DFT results

Calculations on copper germanium sulfide (Cu$_{2}$GeS$_{3}$) (space group Fdd2) with DFT (r2SCAN) yield a principal component of the electric field gradient at the germanium site of -8.08 ×10²¹ V/m², a Ge-site field-gradient asymmetry parameter of 0.64, an unsigned quadrupole coupling constant (QCC) of Ge of 38.3 MHz and a max. NQR freq. (Ge) of 6.16 MHz. With DFT (r2SCAN), we obtain for Fe$_{2}$Se$_{3}$S (space group Pm) a valence-band separation E$_{v1}$ − E$_{v2}$ of 0.21 eV.